## Ga2AlAsBi2 (P3m1)
r2SCAN+SOC results
remark: doubtful: it includes the strain energy of another functional's geometry
E_f: -0.1 eV atom⁻¹